Simulation summary

| crystal | space group | case | method | density of states within about 0.4 eV of the Fermi energy [states/eV per atom] |
|---|---|---|---|---|
| tetragonal LaIrSi3 | I4mm, #107 | neutral iridium vacancy, 25-atom cell | r2SCAN | 0.320 |
| orthorhombic NbMo2Al | Ama2, #40 | niobium-site titanium, 12.5% Ti | PBEsol | 0.673 |